DFT results

At the r2SCAN+rVV10 level, monoclinic ordered Sn0.5Si0.5S2 in C2/m shows a bulk modulus of 32 GPa. According to r2SCAN+U+rVV10, monoclinic Co2TeO3Cl2 in P2_1/m has a magnetic moment per atom of 0.00 μB per atom. At the r2SCAN+U level, a rhombohedral NiGeO3(0001) slab in R-3 shows a valence band maximum below the vacuum level of 5.76 eV. At the r²SCAN level, monoclinic SnPt2O6 in Pm shows a bulk modulus of 89 GPa. According to r2SCAN+rVV10, ZnIn22SnO32 in R3m has a calculated energy band gap of 0.00 eV. According to the Boltzmann equation for a metal (r2SCAN, scaled by Ziman's formula, with PBEsol's spin-orbit correction), tetragonal AlPd4Hf in I4/mmm (spin-orbit: if heavy) has a phonon-limited resistivity at 77 K from the Ziman formula (r2SCAN, including any spin-orbit correction) of 2.68 μΩ cm. According to r2SCAN+rVV10, Zn12GaAl3Sb8Te10 in P21212 has a formation enthalpy of -0.35 eV/atom. According to r2SCAN, from the Fermi surface, Mg4NiSb in Cmce has an average Drude plasma frequency of 4.17 eV. According to r2SCANh, cubic Ag3CuMg4Sb4 in P-43m has a magnetic moment per atom of 0.00 μB per atom. According to GGA-PBEsol, tetragonal BiSnHg2Ra4 in P4/mmm has a bulk modulus of 26 GPa. According to r2SCAN+rVV10, a cubic InTe3(321) slab in Im-3m has a surface energy γ of 0.36 J/m^2. According to r2SCAN, from the Fermi surface, tetragonal Au9RhLu5 in I4mm has an average Drude plasma frequency of 3.53 eV. At the an optimally tuned hybrid with spin-orbit coupling level, PbAl2S4 in Cccm shows a calculated energy band gap of 3.33 eV. At the r²SCAN level, monoclinic Ho3O7As in C2/m (remark: 4f moments left out) shows a magnetic moment per atom of 0.00 μB per atom. At the HSE06 level, cubic Cu3TaPo4 in P-43m shows a calculated energy band gap of 1.42 eV. At the HSEsol level, La2YTa2NbO12 in C2/c shows an average volume per atom of 12.9 Å3/atom.